Simulation summary

At the r²SCAN+rVV10 level, the (100) surface of NaCuAl2Te4 (I-4) shows a surface energy of 0.44 J/m².
At the r²SCAN level, the (104) surface of Fe5Ni3 (P4/mmm) shows a surface energy of 2.41 J/m².
According to r²SCAN, the (11-1) surface of La5Y3O12 (Pm) has a surface energy of 0.99 J/m².
At the r²SCAN+rVV10 level, the (011) surface of Cs2Cd3S4 (Ibam) shows a surface energy of 0.51 J/m².
At the r²SCAN+rVV10 level, the (010) surface of Cs2PtTe2 (Immm) shows a surface energy of 0.43 J/m².
According to r²SCAN+rVV10, the (110) surface of InGa2S4 (P1) has a surface energy of 0.58 J/m².
According to r²SCAN, the (105) surface of alpha-ThSi2-type LaSi2 (I41/amd) has a surface energy of 0.75 J/m².
According to r²SCAN, the (0001) surface of LaPtP (P-6m2) has a surface energy of 1.47 J/m².